Computed values

[PBE0-D3(BJ)//ωB97X-D3(BJ)] gas-phase formation of SiHCl2SCH3 and H2 from SiH2Cl2 and CH3SH by protonolysis (remark: the same calculation in ωB97M-V missed its lab check on activation energies): Δ‡H at 298 K (singlet PES, referenced to separated reactants) = 149.9 kJ mol⁻¹
[PW6B95-D3(BJ)//ωB97X-D3(BJ)] gas-phase protolysis Hf(N(CH3)2)4 + (CH3)3CNH2 → Hf((CH3)3CNH)(N(CH3)2)3 + HN(CH3)2 (remark: the same calculation in ωB97M-V missed its lab check on activation energies): Δ‡H at 298 K (singlet PES, referenced to separated reactants) = 6.0 kJ mol⁻¹
[CCSD(T)//ωB97X-D3(BJ)] gas-phase formation of Mo(NH2)2F4 and HF from Mo(NH2)F5 and NH3 by protonolysis (remark: the same calculation in ωB97M-V missed its lab check on activation energies; its basis overbinds saddles with such heavy atoms, so the barrier is probably too low): Δ‡H at 298 K (singlet PES, referenced to separated reactants) = 30.4 kJ mol⁻¹
[r²SCAN-D4//ωB97X-D3(BJ)] NH3 oxidative addition at the (acac)Cu fragment to form (acac)CuH(NH2) in the gas phase, acac: acetylacetonate (remark: the same calculation in ωB97M-V missed its lab check on activation energies): enthalpy barrier at 298 K with respect to the free reactants on the triplet potential energy surface = 188.1 kJ mol⁻¹
[PW6B95-D3(BJ)//ωB97X-D3(BJ)] the gas-phase protolysis SiBr2I2 + HI → SiBrI3 + HBr (remark: the same calculation in ωB97M-V missed its lab check on activation energies): Δ‡H at 298 K (singlet PES, referenced to separated reactants) = 155.8 kJ mol⁻¹
[ωB97M-V//ωB97X-D3(BJ)] gas-phase ligand-exchange reaction AlH2Cl + SiH4 → AlH3 + SiH3Cl (remark: not checked against measurements): Δ‡H at 298 K (singlet PES, referenced to separated reactants) = 77.7 kJ mol⁻¹
[r²SCAN-D4//ωB97X-D3(BJ)] gas-phase ligand-exchange reaction VOCl3 + SiH2I2 → VOCl2I + SiH2ClI (remark: not checked against measurements): Δ‡H at 298 K (singlet PES, referenced to separated reactants) = 93.2 kJ mol⁻¹
[ωB97M-V//ωB97X-D3(BJ)] gas-phase ligand exchange between SiH(CH3)2(N(CH3)2) and BH3 to give SiH2(CH3)(N(CH3)2) and BH2CH3 (remark: not checked against measurements): Δ‡H at 298 K (singlet PES, referenced to separated reactants) = 32.4 kJ mol⁻¹